Calculated properties

* FeMn2MoO6 [R3], nitrogen incorporated on the oxygen sublattice (site 1 of 2), substitution level 1/24: DFT-PBEsol energy of substitution 1.97 eV
* Pb4Cd2Se3Te3 [Cm], Ga substituting for Pb (site 2 of 4), 1 in 12: DFT-PBEsol energy of substitution 0.66 eV
* Al2CNb3 [P4_132], phosphorus incorporated on the carbon sublattice, substitution level 1/4: MACE-MPA-0 (machine-learned potential) energy of substitution 0.14 eV
* As2CaCrNi [I-4m2], tungsten incorporated on the chromium sublattice, substitution level 1/5: MACE-MPA-0 (machine-learned potential) energy of substitution 0.84 eV